formula, symmetry, theory, EFG tensor eigenvalue Vzz for Rh [×10²¹ V/m²], asymmetry parameter of the electric field gradient at Rh, EFG tensor eigenvalue Vzz for B [×10²¹ V/m²], asymmetry parameter of the electric field gradient at B, magnitude of e²qQ/h at the B site [MHz], highest-frequency B NQR line [MHz]
Ba7RhB6O18, R-3, r2SCAN, -18.2, 0.47, 2.56, 0.30, 2.51, 1.27